Computed values

DFT-PBEsol predicts that Ni2AsBr (space group P-4m2) (+1.2% uniaxial strain along [100]) has a cell length c of 6.662 angstrom, a ρ of 6.296 g/cm³, an average nearest-neighbour interatomic distance of 2.300 angstrom, a shortest Ni–X distance (X in the first shell) of 2.260 angstrom, a d_max from Ni to its first coordination shell of 2.417 angstrom and a ⟨ε⊥⟩ of -0.274 %.
rigid-ion Morse (force field) gives Fe3AlO6 (space group R3) an incompressibility of 241 GPa.
SevenNet-0 (machine-learned potential) predicts that ordered Mg0.2Zn0.8O (space group I-4m2, No. 119) (ε_biax = -4.5% in the (100) plane, all other strains zero) has an energy relative to the unstrained structure of 48.30 meV atom⁻¹ and an average of the two in-plane principal stresses (tension taken as positive) of -15.02 GPa.
DFT-PBEsol predicts that ilmenite-type LiAsO3 (space group R-3) (+1.6% biaxial strain in the (0001) plane, other dimensions held) has a softest optical mode frequency at q = 0 (negative if unstable) of 195.6 cm-1, a mean electronic dielectric constant ε∞ of 3.678, an orientationally averaged refractive index in the long-wavelength limit of 1.918 and a birefringence (ne − no) of -0.251.
DFT-PBEsol gives Ni2MgSn (space group Fm-3m) a ρ of 7.656 g/cm³, an average nearest-neighbour interatomic distance of 2.637 angstrom, a unit-cell parameter a of 6.090 angstrom and a Mg-site bond length averaged over the 8 nearest neighbours of 2.637 angstrom. Experiment gives it a = 6.097 Å (D0_3).
EAM (force field) predicts that Co2PtCuAl2 (space group P-4m2, No. 115) (remark: doubtful: it relaxed to a cell whose proportions differ from the given one's by over 8%) has an atomic volume of 15.5 A^3/atom.
DFT-PBE gives NbWSSe3 (space group P3m1, No. 156) an electronic density of states near the Fermi level (within about 0.2 eV) of 0.456 states/eV per atom.
MACE-MPA-0 (machine-learned potential) gives wurtzite AlN (space group P63mc, No. 186) ([0001]–[11-20] shear strain: +3.6%) an energy relative to the unstrained structure of 4.393 meV atom⁻¹ and a shear stress of 3.670 GPa.
PBEsol+D3(BJ) predicts that In2GaAlN4 (space group P1, No. 1) (P1 site ordering, fraction of unlike pairs = 67%) (remark: doubtful: it includes the strain energy of another functional's geometry) has a formation energy per atom of -0.62 eV atom⁻¹.
DFT-PBEsol gives NiAl4 (space group I4/mmm, No. 139) a ρ of 3.830 g/cm³, an average nearest-neighbour interatomic distance of 2.603 angstrom, a unit-cell parameter a of 2.780 angstrom, a cell length c of 18.69 angstrom and a Ni-site bond length averaged over the 12 nearest neighbours of 2.584 angstrom.
DFT-PBE gives Ir2ZnGa2 (space group I4/mmm) a ρ of 12.24 g/cm³, an average nearest-neighbour interatomic distance of 2.599 angstrom, a unit-cell parameter a of 3.565 angstrom, a cell length c of 12.57 angstrom and a Ga-site bond length averaged over the 8 nearest neighbours of 2.538 angstrom.
SevenNet-l3i5 (machine-learned potential) predicts that BaReO3 (space group P63/mmc, No. 194) (remark: doubtful: it relaxed to a cell whose proportions differ from the given one's by over 8%) has a softest optical mode frequency at q = 0 (negative if unstable) of -42.21 cm-1.